Simulation summary

With DFT (PBE), we obtain for Fe6PtPd5 (space group P4/mmm) (-0.8% uniaxial strain along [100]) a net magnetization of 1.6 μB/atom.

With r²SCAN+rVV10, we obtain for FePtPdNi (space group P2/m) (+4.5% uniaxial strain along [100], other dimensions held) a calculated E_g of 0.0 eV.

Calculations on TlAuNBi (space group R3m) (at 3 GPa) with DFT (PBEsol) yield a calculated E_g of 0.0 eV.

Calculations on PtPdSi2 (space group Pmn21) with r2SCAN meta-GGA yield a maximum first-shell Pd–neighbour separation r_max of 2.924 angstrom.